Mg3 O8 Si2 Sn1 (C2/m, monoclinic) ((100) biaxial strain, ε = -2%) was studied in DFT-r2SCAN, where its calculated min. direct gap equals 2.679 eV.
Br1 Cl3 Cs2 Ge1 (I4mm, tetragonal) (using the Cs2SnCl3Br cell parameters) was studied in GW (G0W0@HSE06), where its calculated min. direct gap equals 3.673 eV.
Within SevenNet-0+D3(BJ) (machine-learned potential), F2 O6 P2 Zr1 (P-3m1, trigonal) is found to have an enthalpy of formation of -2.75 eV per atom.
PtHg4Cu3 (Pmmm) was studied in vdW-DF-cx (remark: doubtful: it includes the strain energy of another functional's geometry), where its enthalpy of formation equals -0.11 eV per atom.
Within DFT-HSE06, In3 Np1 (Pm-3m, cubic) is found to have a magnetization M of 0.00 μB/atom.
Ag1 Mn1 Te2 Tl1 (F222, orthorhombic) was studied in DFT-r2SCAN (remark: doubtful), where its conduction-band effective mass equals 0.34 m_e.
hafnium mononitride (HfN) (P-62m, hexagonal) ((0001) biaxial strain, ε∥ = +3%, ε⊥ = 0) was studied in DFT (LDA), where its DOS within ~0.2 eV of EF equals 0.663 states/eV per atom.
Within DFT-PBEsol, CdHg3MgSe5 (Imm2) (at 3 GPa) is found to have an atomic volume of 26.8 Å^3/atom.
Within DFT-PBEsol, Ga1 Ni2 S3 (Cm, monoclinic) is found to have a DOS within ~0.4 eV of EF of 0.493 states/eV per atom.
Hf2 O8 V1 Zr1 (P-42m, tetragonal) was studied in mBEEF, where its largest atomic spin magnetic moment equals 1.041 Bohr magnetons and its median of the energy distribution of optical transitions equals 8.049 eV.
Within DFT-r2SCAN, C2 Hf1 N2 W2 Zr1 (C2/m, monoclinic) is found to have an atomic volume of 11.3 Å^3/atom.
Within PET-OMat-S (machine-learned potential), Al3 Co1 Ni2 Ru2 (R3m, rhombohedral) (+1% strain applied along the [1-100] axis) is found to have an atomic volume of 12.6 Å^3/atom.